First-principles data

* cubic Al7Mo in Pm-3, #200, H_i^{×}, 32-atom cell: PBE near-Fermi-level density of states (DOS, window half-width ≈ 0.4 eV) 0.270 states/eV per atom
* hexagonal Sc2In in P6_3/mmc, #194: PBE (remark: doubtful) near-Fermi-level density of states (DOS, window half-width ≈ 0.4 eV) 1.138 states/eV per atom
* ZrTiC2 in R-3m, Hf substituting for Zr, 1 in 7: PBEsol near-Fermi-level density of states (DOS, window half-width ≈ 0.4 eV) 0.170 states/eV per atom
* cubic Na3In in Fm-3m, #225: PBE near-Fermi-level density of states (DOS, window half-width ≈ 0.4 eV) 0.558 states/eV per atom, isotropic shear modulus μ (Hill approximation) 4.73 GPa, Young's modulus (Voigt–Reuss–Hill average) 12.77 GPa, mixing energy relative to Na and In in the Im-3m structure -64.73 meV per atom, Poisson's ratio (Hill) 0.349
* orthorhombic In2Ga4P3Sb3 in Pmm2, #25, Ga_Sb^{×} (site 2 of 2), 24-atom cell: PBEsol near-Fermi-level density of states (DOS, window half-width ≈ 0.4 eV) 0.171 states/eV per atom
* trigonal ScAgGe in P31m, #157, Ag_Ge^{×} (next to 3 Ag and 6 Sc), 27-atom cell: r2SCAN near-Fermi-level density of states (DOS, window half-width ≈ 0.4 eV) 0.373 states/eV per atom
* BC8 germanium, V_Ge^{×}, 32-atom cell: PBEsol near-Fermi-level density of states (DOS, window half-width ≈ 0.4 eV) 0.247 states/eV per atom
* hexagonal KAu4In6 in P-6m2, #187, Cd_In (4-fold site), 8.33% Cd: r2SCAN near-Fermi-level density of states (DOS, window half-width ≈ 0.4 eV) 0.343 states/eV per atom
* hexagonal manganese diboride (MnB2) in P6/mmm, #191, V_Mn^{×}, 24-atom cell: WC near-Fermi-level density of states (DOS, window half-width ≈ 0.4 eV) 0.312 states/eV per atom, spin polarisation in the vicinity of the Fermi level 19.48 %, net spin magnetization integrated over the cell 3.706 Bohr magnetons, maximum local spin moment 2.195 Bohr magnetons
* tetragonal BaAl4 in I4/mmm, #139, Ge_Al (5-fold site), under +1.5% of biaxial strain in the (001) plane, 1 in 20: LAK near-Fermi-level density of states (DOS, window half-width ≈ 0.4 eV) 0.266 states/eV per atom
* white tin (tin), Pb_Sn, 12.5% Pb: r2SCAN near-Fermi-level density of states (DOS, window half-width ≈ 0.4 eV) 0.464 states/eV per atom
* tetragonal Nb2CrB2 in P4/mbm, #127, V_Cr^{×}, 30-atom cell: r2SCAN near-Fermi-level density of states (DOS, window half-width ≈ 0.4 eV) 0.330 states/eV per atom
* monoclinic AgAl6 in C2/m, #12, Mg_Ag, 1 in 4: PBE (remark: doubtful) near-Fermi-level density of states (DOS, window half-width ≈ 0.4 eV) 0.373 states/eV per atom
* AgCuIn4 in I422, Mg substituting for Ag, 1 in 4: r2SCAN near-Fermi-level density of states (DOS, window half-width ≈ 0.4 eV) 0.376 states/eV per atom
* Ti4AlN5 in R-3m, O substituting for N (site 1 of 3), 6.67% O: vdW-DF-cx near-Fermi-level density of states (DOS, window half-width ≈ 0.4 eV) 0.334 states/eV per atom
* cubic ordered Hf0.75Ti0.25N in Pm-3m, #221, Nb_Ti, 1 in 4: WC near-Fermi-level density of states (DOS, window half-width ≈ 0.4 eV) 0.360 states/eV per atom